{"formula": "C12H8Ag2N8O6", "sg": "C2/c", "xc": "HSE", "calculated minimum direct band gap [eV]": 2.44, "calculated E_gap with SO coupling [eV]": 2.40}
{"formula": "In2Te3", "sg": "P-3m1", "xc": "HSE", "calculated bandgap energy [eV]": 0.0, "experiment": "In2Te3 (α, F-43m): band gap 1.1 eV (298 K)"}
{"formula": "ordered CsMg0.5Zn0.5P", "sg": "Ibam", "xc": "r2SCAN+rVV10", "cesium 5p occupation number per atom": 5.9, "VBM-referenced center of mass of the occupied Cs 5p partial DOS [eV]": -9.61, "zinc 3d occupation number per atom": 10, "VBM-referenced center of mass of the occupied Zn 3d partial DOS [eV]": -6.52, "phosphorus 3p occupation number per atom": 4.9, "VBM-referenced center of mass of the occupied P 3p partial DOS [eV]": -1.66}
{"formula": "Al5NbZr6", "sg": "P2/m", "xc": "r²SCAN", "reflectance (λ = 450 nm) [%]": 53, "reflectance (λ = 550 nm) [%]": 56, "reflectance (λ = 633 nm) [%]": 58, "reflectance (λ = 650 nm) [%]": 59}
{"formula": "Sn4InNi2Y4", "sg": "C2/m", "xc": "r²SCAN", "indium 5p occupation number per atom": 2.2, "indium 5p band centre (filled states only, Fermi level at zero) [eV]": -2.81, "tin 5s occupation number per atom": 1.3, "tin 5s band centre (filled states only, Fermi level at zero) [eV]": -7.90, "tin 5p occupation number per atom": 3.0, "tin 5p band centre (filled states only, Fermi level at zero) [eV]": -2.79}
{"formula": "PdRhF6", "sg": "R-3", "xc": "r²SCAN", "⟨V_Bader⟩(Pd) [Å³]": 12.7, "⟨V_Bader⟩(Rh) [Å³]": 11.2, "⟨V_Bader⟩(F) [Å³]": 12.3}
{"formula": "PdIr3La6", "sg": "P21/m", "xc": "r²SCAN", "⟨V_Bader⟩(La) [Å³]": 25.9, "⟨V_Bader⟩(Ir) [Å³]": 34.9, "⟨V_Bader⟩(Pd) [Å³]": 34.4}
{"formula": "Sr3CaRh", "sg": "C2/m", "xc": "r²SCAN", "real part of the dielectric constant at a wavelength of 633 nm": -4.3, "absorptive part ε2 of the complex permittivity for 633 nm light": 7.6}
{"formula": "GaMgAg2F7 weberite", "xc": "r²SCAN", "Ga quadrupolar coupling magnitude [MHz]": 6.67, "maximum gallium nuclear quadrupole resonance (NQR) frequency [MHz]": 3.42}
{"formula": "Ag5SiS4", "sg": "Pmmn", "xc": "r²SCAN", "volume [A^3/atom]": 22}
{"formula": "InK3O3", "sg": "P-1", "xc": "r²SCAN", "electron effective mass for density of states calculations [m0]": 0.47, "CB effective density of states at 300 K [cm⁻³]": 8.2e+18, "gap to the next-higher conduction band [eV]": 2.63, "effective mass (holes) [m0]": 24, "mdh* [m0]": 20, "NV (300 K) [cm⁻³]": 2.3e+21}
{"formula": "Mn2K3O8", "sg": "C2/m", "xc": "r2SCAN+U", "g(EF) [per eV per atom]": 0.29}
{"formula": "Ga4Ir2La3", "sg": "C2/m", "xc": "r²SCAN", "CIELAB lightness": 76, "a* value": 2, "CIE 1976 b* coordinate": 2, "CIELAB chroma C*": 3}
{"formula": "AlFeMg2KSi3O12", "sg": "P1", "xc": "r2SCAN+U", "NN Si–O separation [angstrom]": 1.61, "NN Al–O separation [angstrom]": 1.72, "NN Fe–O separation [angstrom]": 1.78, "NN Mg–O separation [angstrom]": 2.03, "NN K–O separation [angstrom]": 2.71}
{"formula": "CoRbSeCl6", "sg": "P1", "xc": "r2SCAN+U+rVV10", "energy above the hull (EAH) [meV/atom]": 110, "crystallographic density Dx [g/cc]": 2.87}
{"formula": "Nb3TiMg4N8", "sg": "R-3m", "xc": "r²SCAN", "bulk modulus K [GPa]": 223}
{"formula": "WCuRa2O6", "sg": "I4/mmm", "xc": "r²SCAN", "NN W–O separation [angstrom]": 1.91, "NN Cu–O separation [angstrom]": 2.00, "NN Ra–O separation [angstrom]": 2.82}
{"formula": "Zr3ScF15", "sg": "R-3c", "xc": "r²SCAN", "EFG tensor eigenvalue Vzz for Sc [×10²¹ V/m²]": 0.30, "EFG asymmetry parameter η at the Sc site": 0.00, "Sc quadrupolar coupling magnitude [MHz]": 1.58, "maximum scandium nuclear quadrupole resonance (NQR) frequency [MHz]": 0.338, "EFG tensor eigenvalue Vzz for Zr [×10²¹ V/m²]": -4.07, "EFG asymmetry parameter η at the Zr site": 0.19}
{"formula": "PtZr4", "sg": "I4/mmm", "xc": "r²SCAN", "partial DOS of Zr 4d states at EF per eV and Zr atom": 0.98, "partial DOS of Pt 5d states at EF per eV and Pt atom": 0.19}
{"formula": "Ga8Mg3", "sg": "Immm", "xc": "r²SCAN", "formation energy from the elements [eV atom⁻¹]": 0.0}
{"formula": "FeLa6Ge2S14", "sg": "P3", "xc": "r²SCAN", "magnetic moment at the Fe site [Bohr magnetons]": 3.46}
{"formula": "Co(SCN)2", "sg": "C2/m", "xc": "r2SCAN+rVV10", "S quadrupolar coupling magnitude [MHz]": 34.7, "maximum sulfur nuclear quadrupole resonance (NQR) frequency [MHz]": 17.4}
{"formula": "Ag2Ba5N2", "sg": "C2/m", "xc": "r2SCAN+rVV10", "barium 5p occupation number per atom": 6.0, "barium 5p band centre (filled states only, Fermi level at zero) [eV]": -13.56, "silver 4d occupation number per atom": 9.9, "silver 4d band centre (filled states only, Fermi level at zero) [eV]": -4.95, "nitrogen 2p occupation number per atom": 4.7, "nitrogen 2p band centre (filled states only, Fermi level at zero) [eV]": -1.40}
{"formula": "InRu4Zr3", "sg": "R-3m", "xc": "r²SCAN", "modulus of rigidity [GPa]": 89.1, "E-modulus [GPa]": 232, "Poisson's coefficient ν": 0.30, "crystallographic density Dx [g/cc]": 9.68, "bulk modulus under hydrostatic loading [GPa]": 193, "Ranganathan–Ostoja-Starzewski anisotropy index": 0.08}